With SOGGA, we obtain for the (110) surface of HfZr4Zn5 (P4/mmm) (4.6 Å film) a work function of 3.9 eV. With HSE12, we obtain for Ga3In9SbSe11 (#189) (intermediate defect pair) a calculated widest gap near the Fermi level of 0.454 eV and a calculated gap between filled and empty levels of 0.454 eV. With r2SCAN+SOC, we obtain for Si substituting for Ge in Sr2Au4Al3Ge (P-4m2) (1 in 4) (remark: doubtful: it includes the strain energy of another functional's geometry) a substitution energy of 0.0 eV. With PBEsol, we obtain for GaZnRu2Sc4 (#166) a volume of 17 Å³/atom. Calculations on ilmenite-type VCuO3 (#148) with AM05 yield a mean electron mass of 1.67 m_e. Calculations on a Zn-on-Ag substitution (Zn_Ag) (8-fold site) in CuAg4Mg5 (#123) (1/16 substitution) with r2SCAN+rVV10 (remark: doubtful: it includes the strain energy of another functional's geometry) yield a substitution energy of 0.2 eV. Calculations on SnCdPb3Te5 (#8) with r2SCAN+SOC (remark: doubtful: the gap is so narrow that the bands may be inverted) yield a hole mass (harmonic mean over directions) of 0.078 m_e. Calculations on a Pb-on-W substitution (Pb_W) in 2H-tungsten(IV) sulfide (1/8 substitution) with LDA (remark: doubtful: the moment doesn't fit the electron count, so bands are partly filled on this k-mesh) yield a net spin moment of the cell of 0.551 μB and a largest spin moment on one atom of 0.113 μB.